CuNiPtTa (I-4m2, no. 119) was studied in EAM (force field) (remark: without LO-TO splitting), where its maximum zone-center phonon frequency (no LO-TO splitting) equals 231 cm-1. Within PBEsol, N4OSr8 (F-43m, no. 216) (remark: without LO-TO splitting) is found to have a maximum zone-center phonon frequency (no LO-TO splitting) of 427 cm-1. Within PET-OMat-S+D3(BJ) (machine-learned potential), Cd3Mg2Se2Te3 (I-4m2, no. 119) (remark: without LO-TO splitting) is found to have a maximum zone-center phonon frequency (no LO-TO splitting) of 294 cm-1. HgZnSeTe (Pmn21) was studied in MACE-MPA-0 (machine-learned potential) (remark: without LO-TO splitting), where its maximum zone-center phonon frequency (no LO-TO splitting) equals 184 cm-1.